MgCd2Zn5Te8 [P3m1] | PET-OMat-S+D3(BJ) (machine-learned potential) | bulk modulus: 43 GPa
GaSbSSe3 [P1] | DFT (PBEsol) | bulk modulus: 14 GPa